Crystal & Symmetry & System & Theory & Remark & Result \\
\hline
ZrMo$_2$ Laves phase & - & - & PBE & - & density of states within about 0.4 eV of the Fermi level 0.650 states/eV per atom \\
SnSi$_3$ & C2/m, No. 12 & aluminum on the tin site ($\mathrm{Al_{Sn}}$), 1 out of 8 & PBE & - & density of states within about 0.4 eV of the Fermi level 0.149 states/eV per atom \\
MoSi3C4 & P3m1 & Al substituting for Si (site 3 of 3), 1 in 12 & r²SCAN & doubtful: the average over energy may be far from the value at the Fermi level itself, and can even change the other way & density of states within about 0.4 eV of the Fermi level 0.267 states/eV per atom \\
Pt & Fm-3m & - & PBEsol & doubtful & density of states within about 0.4 eV of the Fermi level 1.544 states/eV per atom \\
ZnCuSi2O6 & Cm & - & PBE+D3 & - & density of states within about 0.4 eV of the Fermi level 0.228 states/eV per atom; spin polarisation near the Fermi level -73.21 %; largest spin moment on one atom 0.486 μB \\
A15 trichromium silicide & - & - & LDA & - & density of states within about 0.4 eV of the Fermi level 0.705 states/eV per atom \\
ζ′-Au$_5$Sn & - & - & PBE & - & density of states within about 0.4 eV of the Fermi level 0.297 states/eV per atom \\
rock-salt TaC & Fm-3m & - & r2SCAN+SOC & doubtful & density of states within about 0.4 eV of the Fermi level 0.293 states/eV per atom \\
Li$_3$Au & Fm-3m, No. 225 & neutral lithium-on-gold antisite ($\mathrm{Li_{Au}}$), 32 atoms per supercell & MS2 & - & density of states within about 0.4 eV of the Fermi level 0.339 states/eV per atom \\
TiV$_2$NbSi$_4$ & Pmm2, No. 25 & - & AM05 & - & density of states within about 0.4 eV of the Fermi level 0.628 states/eV per atom \\
Co3Pt2Ni3 & P-4m2 & under +0.8% of biaxial strain in the (001) plane & PBE & - & density of states within about 0.4 eV of the Fermi level 1.176 states/eV per atom; spin polarisation near the Fermi level -57.00 %; largest spin moment on one atom 1.761 μB \\
CoNiSi$_4$ & Pmmn, No. 59 & - & PBE & - & density of states within about 0.4 eV of the Fermi level 0.189 states/eV per atom \\